First-principles data

product complex of the gas-phase protolysis Rh(C2H4)2Cp + CH3CH2OH → Rh(CH3CH2O)(C2H4)2 + CpH, singlet by ωB97M-V//ωB97X-D3(BJ) (remark: not checked against measurements) => H_rel (298 K, separated reactants as zero) 105.0 kJ mol⁻¹
reactant complex of the gas-phase abstraction Ru(acac)3 + CH3 → Ru(CH3C(O)CHC(CH2)O)(acac)2 + CH4, triplet; acac: acetylacetonate by ωB97M-V//ωB97X-D3(BJ) (remark: not checked against measurements) => H_rel (298 K, separated reactants as zero) -8.9 kJ mol⁻¹
complex of W(CH3)F5 with Ga(CH3)2F formed when WF6 and Ga(CH3)3 exchange ligands in the gas phase, singlet by ωB97M-V//ωB97X-D3(BJ) (remark: not checked against measurements) => H_rel (298 K, separated reactants as zero) -74.6 kJ mol⁻¹
reactant complex of the gas-phase protolysis Sc(Me-amd)Cp2 + HCl → ScCp2Cl + HMe-amd, singlet; HMe-amd: N,N'-dimethylacetamidine, Me-amd: N,N'-dimethylacetamidinate by PW6B95-D3(BJ)//ωB97X-D3(BJ) (remark: not checked against measurements) => H_rel (298 K, separated reactants as zero) -31.8 kJ mol⁻¹
reactant complex of the gas-phase abstraction Ir(EtCp)(CO)2 + Cl → Ir(cyclo[C(CHCH3)CHCHCHCH])(CO)2 + HCl, doublet by r2SCAN-D4//ωB97X-D3(BJ) (remark: not checked against measurements) => H_rel (298 K, separated reactants as zero) -145.8 kJ mol⁻¹
pre-reactive complex for gas-phase ligand exchange between Ti(C2H5)F3 and Zn(C2H5)2 to form Ti(C2H5)2F2 and Zn(C2H5)F, singlet by ωB97M-V//ωB97X-D3(BJ) (remark: not checked against measurements) => H_rel (298 K, separated reactants as zero) -18.0 kJ mol⁻¹
product complex of the gas-phase ligand exchange Ru(acac)2(CO)2 + AlCl3 → Ru(acac)Cl(CO)2 + Al(acac)Cl2, singlet; acac: acetylacetonate by PW6B95-D3(BJ)//ωB97X-D3(BJ) (remark: not checked against measurements) => H_rel (298 K, separated reactants as zero) -213.2 kJ mol⁻¹
reactant complex of the gas-phase ligand exchange YCp3 + Al(CH3)3 → Y(CH3)Cp2 + Al(CH3)2Cp, singlet by PW6B95-D3(BJ)//ωB97X-D3(BJ) (remark: not checked against measurements) => H_rel (298 K, separated reactants as zero) -43.1 kJ mol⁻¹
the reactant complex of the gas-phase oxidative addition RhH(CO)3 + H2S → RhH2(SH)(CO)3, singlet by ωB97M-V//ωB97X-D3(BJ) (remark: not checked against measurements) => H_rel (298 K, separated reactants as zero) -23.0 kJ mol⁻¹
reactant complex of the gas-phase oxidative addition MoHCp(CO)2 + HI → MoH2CpI(CO)2, singlet by ωB97M-V//ωB97X-D3(BJ) (remark: not checked against measurements) => H_rel (298 K, separated reactants as zero) -78.5 kJ mol⁻¹
intermediate of the gas-phase ligand exchange Rh(EtCp)(chd) + AlH3 → RhH(chd) + AlH2(EtCp), singlet, with both the old and the new bonds; chd: 1,3-cyclohexadiene by PW6B95-D3(BJ)//ωB97X-D3(BJ) (remark: not checked against measurements) => H_rel (298 K, separated reactants as zero) -75.1 kJ mol⁻¹
the reactant complex of the gas-phase protolysis Ru(MeCp)2 + HCOOH → Ru(HCOO)(MeCp) + MeCpH, singlet; MeCpH: 1-methylcyclopentadiene by ωB97M-V//ωB97X-D3(BJ) (remark: not checked against measurements) => H_rel (298 K, separated reactants as zero) -31.4 kJ mol⁻¹
the reactant complex of the gas-phase protolysis Al(C2H5)(CH3O)2 + CH3OH → Al(CH3O)3 + C2H6, singlet by PBE0-D3(BJ)//ωB97X-D3(BJ) (remark: not checked against measurements) => H_rel (298 K, separated reactants as zero) -87.6 kJ mol⁻¹
pre-reaction adduct of ZnCl2 and (CH3)3CNH2 on the gas-phase protolysis path yielding Zn((CH3)3CNH)Cl + HCl, singlet by PBE0-D3(BJ)//ωB97X-D3(BJ) (remark: not checked against measurements) => H_rel (298 K, separated reactants as zero) -112.2 kJ mol⁻¹
MoF5···(CH3)3CNH2 reactant complex on the gas-phase protonolysis pathway to Mo((CH3)3CNH)F4 + HF, doublet by PBE0-D3(BJ)//ωB97X-D3(BJ) (remark: not checked against measurements) => H_rel (298 K, separated reactants as zero) -148.6 kJ mol⁻¹
product complex of the gas-phase ligand exchange Ti(CH3CH(CH3)O)4 + SiH2Cl2 → Ti(CH3CH(CH3)O)3Cl + SiH2ClOCH(CH3)2, singlet by PBE0-D3(BJ)//ωB97X-D3(BJ) (remark: not checked against measurements) => H_rel (298 K, separated reactants as zero) -85.1 kJ mol⁻¹
complex of Al(CH3)ClF with SiF3CH3 formed when Al(CH3)2Cl and SiF4 exchange ligands in the gas phase, singlet by PBE0-D3(BJ)//ωB97X-D3(BJ) (remark: not checked against measurements) => H_rel (298 K, separated reactants as zero) -107.2 kJ mol⁻¹
complex of ReCl4I with AlClI2 formed when ReCl5 and AlI3 exchange ligands in the gas phase, triplet by r2SCAN-D4//ωB97X-D3(BJ) (remark: not checked against measurements; strong spin-orbit coupling is left out) => H_rel (298 K, separated reactants as zero) -114.9 kJ mol⁻¹
the product complex of the gas-phase reaction Hf(MeCp)2(CH3)2 + SiH(NH2)3 → HfH(MeCp)2(CH3) + Si(CH3)(NH2)3, singlet; second reactant: a molecular model of a hydride on nitride; surface modeled: silicon nitride by ωB97M-V//ωB97X-D3(BJ) (remark: not checked against measurements) => H_rel (298 K, separated reactants as zero) -55.4 kJ mol⁻¹
product complex of the gas-phase protolysis MoHCp(CO)3 + CH3OH → MoH(CH3O)(CO)3 + CpH, singlet by PBE0-D3(BJ)//ωB97X-D3(BJ) (remark: not checked against measurements) => H_rel (298 K, separated reactants as zero) 160.9 kJ mol⁻¹
reactant complex of the gas-phase protolysis Ir(acac)(cod) + (CH3)3CNH2 → Ir((CH3)3CNH)(cod) + Hacac, singlet; Hacac: acetylacetone (enol), acac: acetylacetonate, cod: 1,5-cyclooctadiene by PW6B95-D3(BJ)//ωB97X-D3(BJ) (remark: not checked against measurements) => H_rel (298 K, separated reactants as zero) -20.7 kJ mol⁻¹
an intermediate of the gas-phase ligand exchange MoOF4 + BCl3 → MoOClF3 + BCl2F, singlet, with both the old and the new bonds by PBE0-D3(BJ)//ωB97X-D3(BJ) (remark: not checked against measurements) => H_rel (298 K, separated reactants as zero) 5.7 kJ mol⁻¹
intermediate of the gas-phase ligand exchange W((CH3)3CN)2(N(CH3)2)2 + AlH3 → WH((CH3)3CN)2(N(CH3)2) + AlH2(N(CH3)2), singlet, with both the old and the new bonds by PBE0-D3(BJ)//ωB97X-D3(BJ) (remark: not checked against measurements) => H_rel (298 K, separated reactants as zero) -137.5 kJ mol⁻¹
product complex of the gas-phase protolysis Cu(iPr-amd) + CH3CH(CH3)OH → Cu(CH3CH(CH3)O) + HiPr-amd, singlet; HiPr-amd: N,N'-diisopropylacetamidine, iPr-amd: N,N'-diisopropylacetamidinate by ωB97M-V//ωB97X-D3(BJ) (remark: not checked against measurements) => H_rel (298 K, separated reactants as zero) -144.3 kJ mol⁻¹